First-principles data

| Crystal | System | Method | Remark | Log10 of the uptake rate on oxidised W over that on SiO2 (150 °C) | Log10 of the uptake rate on oxidised W over that on SiO2 (250 °C) | Log10 of the uptake rate on oxidised W over that on SiO2 (350 °C) |
|---|---|---|---|---|---|---|
| WO3 (amorphous, OH: 4.1 nm⁻², W native oxide model) vs SiO2 (amorphous, OH: 4.1 nm⁻²) | initial uptake of HfCl4 after the inhibitor bis(dimethylamino)dimethylsilane (100 Pa; a layer with a one-molecule gap in each cell wherever it stays), precursor pressure at the surface 10 Pa | transition-state theory on HSE06-D3(BJ)//r2SCAN+rVV10 (no better than guessing on published processes) | r2SCAN+rVV10 missed its lab check on sticking probabilities; first steps on ideal surfaces, not a film's selectivity; one patch of a glass that a learned potential made; the slab has a lower form; this approach missed its lab check on selectivity; uptake on SiO2 may be too high; uptake on oxidised W may be too high | 0.0 | 0.4 | 1.0 |